DFT results

- low-cristobalite SiO2(101) with 4.9 single silanol groups per square nanometre, reaction O-SbI2* + H2O → O-SbI(OH)* + HI (co-reactant's ligand exchange; following O-H* + SbI3 → O-SbI2* + HI; the grafted Sb is bonded to one O of the surface), 1.63 nm² surface cell: transition-state theory on r²SCAN+rVV10 (remark: this method missed its lab check on barriers; a lower path may exist; the products lie above the transition state) log10 of the gas-surface reaction rate in s⁻¹ per free site at a reactant gas pressure of 1 Torr and 100 °C -2.4, log10 of the gas-surface reaction rate in s⁻¹ per free site at a reactant gas pressure of 1 Torr and 200 °C -1.7, log10 of the gas-surface reaction rate in s⁻¹ per free site at a reactant gas pressure of 1 Torr and 300 °C -1.2, log10 of the gas-surface reaction rate in s⁻¹ per free site at a reactant gas pressure of 1 Torr and 400 °C -0.8, log10(k/s⁻¹) from the adsorbed state at 100 °C -0.6, log10(k/s⁻¹) from the adsorbed state at 200 °C 2.0
- otherwise H-passivated diamond(001)-2×1, reaction PH3(g) → PH2* + H* (dissociative adsorption) at the two atoms of one dimer (bare C and bare C), 1.01 nm² surface cell: transition-state theory on rev-vdW-DF2//r²SCAN+rVV10 (remark: r2SCAN+rVV10 missed its lab check on barriers; a lower path may exist) log10 of the gas-surface reaction rate in s⁻¹ per free site at a reactant gas pressure of 1 Torr and 700 °C 3.3, log10 of the gas-surface reaction rate in s⁻¹ per free site at a reactant gas pressure of 1 Torr and 900 °C 3.5, log10 of the gas-surface reaction rate in s⁻¹ per free site at a reactant gas pressure of 1 Torr and 1100 °C 3.6
- GaN(0001) with a 3:1 OH:H2O termination of the top-layer Ga atoms, reaction O-H* + InMe3 → O-InMe2* + CH4 (first ligand exchange), 1.05 nm² surface cell: transition-state theory on rev-vdW-DF2//r²SCAN+rVV10 (remark: r2SCAN+rVV10 missed its lab check on barriers; other bonds change too; the polar slab has an unscreened field) log10 of the gas-surface reaction rate in s⁻¹ per free site at a reactant gas pressure of 1 Torr and 200 °C 4.0, log10 of the gas-surface reaction rate in s⁻¹ per free site at a reactant gas pressure of 1 Torr and 300 °C 3.2, log10 of the gas-surface reaction rate in s⁻¹ per free site at a reactant gas pressure of 1 Torr and 400 °C 2.7, log10(k/s⁻¹) from the adsorbed state at 100 °C 9.9, log10(k/s⁻¹) from the adsorbed state at 200 °C 10.5, log10(k/s⁻¹) from the adsorbed state at 300 °C 10.9
- hydroxylated β-Ga2O3(010), with 5.8 terminal OH and 5.8 bridging OH per nm², reaction O-In(acac)2* + H2O → O-In(OH)(acac)* + Hacac (co-reactant's ligand exchange; following O-H* + In(acac)3 → O-In(acac)2* + Hacac; the grafted In is bonded to one O and two OH of the surface), 1.37 nm² cell: transition-state theory on ωB97M-V//r²SCAN+rVV10 (remark: r2SCAN+rVV10 missed its lab check on barriers; a higher saddle may lie on the way; a lower path may exist; the barrier may be largely the molecule's release from another site; the reference surface relaxed to a lower form) log10 of the gas-surface reaction rate in s⁻¹ per free site at a reactant gas pressure of 1 Torr and 200 °C -6.9, log10 of the gas-surface reaction rate in s⁻¹ per free site at a reactant gas pressure of 1 Torr and 300 °C -5.4, log10 of the gas-surface reaction rate in s⁻¹ per free site at a reactant gas pressure of 1 Torr and 400 °C -4.3, log10(k/s⁻¹) from the adsorbed state at 100 °C -9.1, log10(k/s⁻¹) from the adsorbed state at 200 °C -4.5, log10(k/s⁻¹) from the adsorbed state at 300 °C -1.4
- hydrogen-terminated germanium (111) with one Ge-H bond per top-layer atom, etch step (*Ge)SiH2(OH) + H2O(g) → *GeH + SiH2(OH)2(g) (H2O breaking the last Si-Ge back bond), 1.25 nm² surface cell: transition-state theory on HSE06-D3(BJ)//r²SCAN+rVV10 (remark: r2SCAN+rVV10 missed its lab check on barriers) log₁₀[r(1 Torr, 25 °C)/s⁻¹] for reaction from the gas phase (r per free site) -13.6, log₁₀[r(1 Torr, 250 °C)/s⁻¹] for reaction from the gas phase (r per free site) -6.8, log₁₀[r(1 Torr, 600 °C)/s⁻¹] for reaction from the gas phase (r per free site) -3.1, log10(k/s⁻¹) for barrier crossing from the adsorbed state at 25 °C -9.6, log10(k/s⁻¹) for barrier crossing from the adsorbed state at 250 °C -0.7, log10(k/s⁻¹) for barrier crossing from the adsorbed state at 600 °C 4.0
- β-Si3N4(0001) functionalized with 6.0 NH2 and 6.0 NH per square nanometer, reaction N-SiH2Cl* + N → N-SiHCl* + NH (hydrogen abstraction by a radical; following N-H* + SiH2Cl2 → N-SiH2Cl* + HCl; the grafted Si is bonded to one NH of the surface), 1.50 nm² supercell: transition-state theory on HSE06-D3(BJ)//r²SCAN+rVV10 (remark: not checked against measurements) log10 of the pseudo-first-order rate constant (s⁻¹) for reaction of a free site with the gas at 1 Torr and 100 °C 0.4, log10 of the pseudo-first-order rate constant (s⁻¹) for reaction of a free site with the gas at 1 Torr and 200 °C 1.3, log10 of the pseudo-first-order rate constant (s⁻¹) for reaction of a free site with the gas at 1 Torr and 300 °C 2.0, log10 of the pseudo-first-order rate constant (s⁻¹) for reaction of a free site with the gas at 1 Torr and 400 °C 2.4
- otherwise adsorbate-free AlN(11-20), reaction NH3(g) + C2H5* → NH2* + C2H6(g) (exchange with a surface group; the molecule's H atom bonds to the surface group's C atom, and the rest of the molecule stays on the surface) at a surface Al atom, a neighbouring N is H-terminated, 1.07 nm² supercell: transition-state theory on HSE06-D3(BJ)//r²SCAN+rVV10 (remark: not checked against measurements) log10 of the pseudo-first-order rate constant (s⁻¹) for reaction of a free site with the gas at 1 Torr and 1100 °C 3.9, log10 of the pseudo-first-order rate constant (s⁻¹) for reaction of a free site with the gas at 1 Torr and 1350 °C 3.8, log10 of the pseudo-first-order rate constant (s⁻¹) for reaction of a free site with the gas at 1 Torr and 1600 °C 3.8, log10(k/s⁻¹) from the adsorbed state at 1100 °C 8.3, log10(k/s⁻¹) from the adsorbed state at 1350 °C 9.1, log10(k/s⁻¹) from the adsorbed state at 1600 °C 9.7
- otherwise clean GaSb(110), reaction H2(g) + Cl* → H* + HCl(g) (exchange with a surface group; the molecule's H atom bonds to the surface group's Cl atom, and the rest of the molecule stays on the surface) at a surface Ga atom, a neighbouring Sb bears H, 1.58 nm² cell: transition-state theory on HSE06-D3(BJ)//r²SCAN+rVV10 (remark: not checked against measurements; the products lie above the transition state) log10 of the gas-surface reaction rate in s⁻¹ per free site at a reactant gas pressure of 1 Torr and 400 °C -2.7, log10 of the gas-surface reaction rate in s⁻¹ per free site at a reactant gas pressure of 1 Torr and 550 °C -1.6, log10 of the gas-surface reaction rate in s⁻¹ per free site at a reactant gas pressure of 1 Torr and 700 °C -0.8
- Si(100)-2×1 fully terminated by H–Si–Si–H dimers, reaction Si-H* + ZrI4 → Si-ZrI3* + HI (ligand exchange on a hydrogen-ended surface), 1.18 nm² supercell: transition-state theory on RPBE//r²SCAN+rVV10 (remark: not checked against measurements) log10 of the pseudo-first-order rate constant (s⁻¹) for reaction of a free site with the gas at 1 Torr and 100 °C -33.4, log10 of the pseudo-first-order rate constant (s⁻¹) for reaction of a free site with the gas at 1 Torr and 200 °C -26.4, log10 of the pseudo-first-order rate constant (s⁻¹) for reaction of a free site with the gas at 1 Torr and 300 °C -21.8, log10 of the pseudo-first-order rate constant (s⁻¹) for reaction of a free site with the gas at 1 Torr and 400 °C -18.5
- fluorine-terminated m-ZrO2(-111) with a F surface density of 18.0 nm⁻², ligand transfer F* + B(CH3)3 → CH3* + BF(CH3)2, which hands CH3 to a top Zr atom (originally bonded to 5 F and 3 O), 1.33 nm² surface cell: transition-state theory on RPBE//r²SCAN+rVV10 (remark: r2SCAN+rVV10 missed its lab check on barriers; the starting site has a lower form; the surface is metastable, as it has a lower form) log10 of the rate of passing over the activation barrier in s⁻¹ per available site, gas reactant at 1 Torr, 150 °C -25.3, log10 of the rate of passing over the activation barrier in s⁻¹ per available site, gas reactant at 1 Torr, 250 °C -20.6, log10 of the rate of passing over the activation barrier in s⁻¹ per available site, gas reactant at 1 Torr, 350 °C -17.4
- fluorinated α-Al2O3 (0001) surface with an F coverage of 10.2 nm⁻², ligand transfer F* + B(CH3)3 → CH3* + BF(CH3)2, which hands CH3 to a top Al atom (originally bonded to 2 O and 2 F), 1.37 nm² surface cell: transition-state theory on r²SCAN+rVV10 (remark: this method missed its lab check on barriers; the products lie above the transition state; the starting site has a lower form) log10 of the rate of passing over the activation barrier in s⁻¹ per available site, gas reactant at 1 Torr, 150 °C -0.5, log10 of the rate of passing over the activation barrier in s⁻¹ per available site, gas reactant at 1 Torr, 250 °C -0.4, log10 of the rate of passing over the activation barrier in s⁻¹ per available site, gas reactant at 1 Torr, 350 °C -0.3, log10(k/s⁻¹) from the adsorbed state at 150 °C 7.3, log10(k/s⁻¹) from the adsorbed state at 250 °C 8.1, log10(k/s⁻¹) from the adsorbed state at 350 °C 8.7
- bare wurtzite ZnO(10-10), etch step *ZnF + HF(g) → *ZnF-F + H (on 1 O), where F is shared with Zn (HF splitting its H-F bond; once the site has reacted with 1 HF), 1.34 nm² cell: transition-state theory on rev-vdW-DF2//r²SCAN+rVV10 (remark: not checked against measurements; a barrierless path may exist; a higher saddle may lie on the way; a lower path may exist) log₁₀[r(1 Torr, 600 °C)/s⁻¹] for reaction from the gas phase (r per free site) 4.6, log10(k/s⁻¹) for barrier crossing from the adsorbed state at 25 °C 2.3, log10(k/s⁻¹) for barrier crossing from the adsorbed state at 250 °C 6.8, log10(k/s⁻¹) for barrier crossing from the adsorbed state at 600 °C 9.3